First-principles data

harmonic transition-state theory on r2SCAN+rVV10//rev-vdW-DF2 predicts that the reaction Mo(Cp)* → Mo(cyclo[CCHCHCHCH])* + H* on Si-terminated Mo3Si(110) (remark: the same calculation in rev-vdW-DF2 missed its lab check on barriers) has a log10 of the forward rate constant in s⁻¹ (200 °C) of -4.6, a log10 of the forward rate constant in s⁻¹ (300 °C) of -1.7, a log10 of the forward rate constant in s⁻¹ (400 °C) of 0.4 and a log10 of the backward rate constant in s⁻¹ (300 °C, per site at unit coverages) of 3.3.
scalar-relativistic Hartree-Fock gives a pair of neutral Ca and Sb atoms in vacuum (lowest electronic state found, head-on collision, by centre-of-mass energy) (remark: not checked against measurements) a distance of closest approach (at 1000 eV) of 0.607 Å and a distance of closest approach (at 3000 eV) of 0.4132 Å.
optB88-vdW//rev-vdW-DF2 predicts that the elementary step CH2* + O* → CH* + OH* on Ru(10-11) (remark: the same calculation in rev-vdW-DF2 missed its lab check) has an activation barrier from the separately adsorbed reactants of 1.06 eV.
PBE0-D3(BJ)//ωB97X-D3(BJ) gives the product complex in the Hf(CH3O)3(SiH3) + SiH3OCH3 silylation channel of the gas-phase Hf(CH3O)4 + Si2H6 reaction (singlet) (remark: not checked against measurements) an enthalpy at 298 K relative to the separated reactants of 10.3 kJ/mol.
LAK on r2SCAN geometries predicts that an O atom (bonded to 1 In, 1 Ga and 1 Zn; 3.38 Å from the defect) at interstitial H (charge +1; as a hydroxyl; nearest metals Ga at 2.4 Å, In at 2.6 Å, Zn at 2.8 Å, Ga at 3.2 Å and Zn at 3.3 Å) in low-density amorphous InGaZnO4 (4.75 g/cm³) (remark: such values missed their lab check; a learned potential made the glass) has a quadrupole coupling C_Q of ¹⁷O of 4.80 MHz.
r2SCAN+rVV10 predicts that C-for-S substitution in a freestanding 1T-phase SnS2 monolayer (remark: not checked against measurements) has a formation energy when neutral (from graphite and α-S) of 5.06 eV.
rev-vdW-DF2 predicts that CH3N(a) → CH2N(a) + H(a) on the Si-terminated (110) face of Mo5Si3 has a C-H distance in the transition state (breaking bond) of 1.73 Å, a magnitude of the transition state's imaginary frequency (rigid slab) of 763 cm-1, a net Bader charge on the adsorbate in the transition state of -1.26 e and a zero-point correction to the forward barrier of -0.14 eV.
r²SCAN predicts that the CsCl-type RuAl(110) / about 10 Å of melt-quenched Ti3SiN4 / CsCl-type RuAl(110) junction (the lowest in energy of 3 small samples, listed from the bottom up, close-packed rows parallel) (remark: this method missed its lab check; a learned potential made the glass) has a rigid work of separation (at the weakest rigid cut) of 4.08 J/m², a relaxed work of separation (at the weakest rigid cut) of 3.06 J/m², a rigid work of separation (between the lower RuAl and the Ti3SiN4) of 4.08 J/m² and a rigid work of separation (between the Ti3SiN4 and the upper RuAl) of 4.38 J/m².
r2SCAN+rVV10 predicts that EtOH adsorbed on α-cristobalite SiO2(101) with 2.4 OSiMe3 and 2.4 OH per nm² (coverage 0.61 per nm², intact) (remark: not checked against measurements; one of several forms of this termination) has an adsorption energy (negative if bound) of -0.81 eV.
r2SCAN + transition-state theory with r2SCAN vibrations predicts that NiSi in Pnma (0.2 at.% excess Ni) (remark: this method missed its lab check on diffusion in compounds; a lower path may exist) has a Arrhenius activation energy at 300 °C of the net-transport (not tracer) diffusivity of Ni (along c) of 2.49 eV, a log10 of the net-transport (not tracer) diffusivity of Ni in cm²/s at 100 °C (along c) of -34.0, a log10 of the net-transport (not tracer) diffusivity of Ni in cm²/s at 300 °C (along c) of -22.5, a log10 of the net-transport (not tracer) diffusivity of Ni in cm²/s at 400 °C (along c) of -19.2, a prefactor of the net-transport (not tracer) diffusivity of Ni (along c) of 0.3 cm²/s and an activation volume of the net-transport (not tracer) diffusivity of Ni (along c) of 0.44 atomic volumes.
rev-vdW-DF2//r2SCAN+rVV10 gives the removal of one surface atom as Co(g) on initially bare CoSi2(111), ending in a Si-Co-Si trilayer, after adsorbing 0.9 H per nm² (1.10 nm² cell) (remark: not checked against measurements; an upper bound) a removal energy (at the easiest site found, with any ligands taken from the surface) of 6.77 eV.
RPBE ΔSCF on r2SCAN+rVV10 geometries gives a surface Mo atom (bonded to O and 10 Mo, and to Cl of the adsorbate; 1.1 Å below the adsorbate-free surface's top heavy atom; one of 4 alike) beside reacted Si2Cl6 (split into Cl4Si2 (on O) and 2 × Cl (on Mo)) on p(2×1)-O/Mo(110) (0.5 ML, threefold hollow) (coverage 0.89 per nm²) (remark: its lab check passed, but had no case like this; other products may be lower) a core-level Mo 3d5/2 binding energy (from the Fermi level, calibrated to one measured line) of 228.07 eV and a core-level Mo 3d5/2 binding-energy shift (relative to the substrate's own line) of 0.17 eV.
transition-state theory on rev-vdW-DF2//r2SCAN+rVV10 gives the reaction N-[C4H8O]* + Hf(OtBu)4 → N-Hf(OtBu)3* + [C4H8O]OtBu* (Hf(OtBu)4 = tetrakis(tert-butoxo)hafnium) at a full inhibitor layer of butanal (bound by butanal → C4H8O*; 0.9 per nm²) on a-Si3N4 slab terminated by NH2 (4.3 nm⁻²) and NH (4.3 nm⁻²) (1.16 nm² cell, gas at 10 Pa) (remark: not checked against measurements; a higher saddle may lie on the way; an unconfirmed saddle; crowded by its periodic images; its edge-sharing tetrahedra may be unusually reactive; one patch of a glass that a learned potential made; the slab has a lower form; with estimated vibrations) a log10 of the rate constant of the reaction from the adsorbed state in s⁻¹ (250 °C) of -15.3.
rev-vdW-DF2 gives the band of the torsion of OH bonded to Si (one mode per cell) at the reacting site after the step O-H* + Hf(NEtMe)4 → O-Hf(NEtMe)3* + HNEtMe on Si(100)-(2×1), with one OH and one H on each dimer, and every OH on the same side of the row (1.2 nm² cell) (remark: the product may have lower forms) a harmonic wavenumber of 791 cm-1.
transition-state theory on optB88-vdW//r2SCAN+rVV10 predicts that the reaction [C2H6N]* + Ru(tmm)(CO)3 → [C2H6N]Ru(tmm)(CO)2* + CO (Ru(tmm)(CO)3 = tricarbonyl(trimethylenemethane)ruthenium) at a full inhibitor layer of bis(dimethylamino)dimethylsilane (bound by SiMe2(NMe2)2 → SiC4H12N* + C2H6N*; 1.1 per nm²) on pristine (100) surface of TiN (1.78 nm² cell, gas at 10 Pa) (remark: not checked against measurements; its electronic state is in doubt; other bonds change too; with estimated vibrations) has a log10 of the net rate per site in s⁻¹, ignoring competing reactions (150 °C) of -17.9, a log10 of the net rate per site in s⁻¹, ignoring competing reactions (250 °C) of -14.4 and a log10 of the net rate per site in s⁻¹, ignoring competing reactions (350 °C) of -12.0.
rev-vdW-DF2 with HSE06 band edges predicts that a Ni atom occupying a Si lattice site (NiSi) in 3C-SiC in F-43m (with the pure elements as reservoirs) (remark: not checked against measurements) has a formation energy with Fermi level in mid gap of 4.36 eV and a most stable charge with Fermi level in mid gap of 0.00 e.